Computed values

rhombohedral Cu2SnBr6 (No. 148), sheet, 4 layers by rVV10 -> cleavage energy Ecl 0.33 J/m²
monoclinic CaThI6 (No. 12), sheet, 1 layer by r²SCAN+D3(BJ) -> cleavage energy Ecl 0.18 J/m²
Pb2HgO2Cl2 (C2/m), sheet, 1 layer by r²SCAN+rVV10 -> cleavage energy Ecl 0.45 J/m²
AlPSiS (P3m1), sheet, 1 layer by DFT (LDA) -> cleavage energy Ecl 0.14 J/m²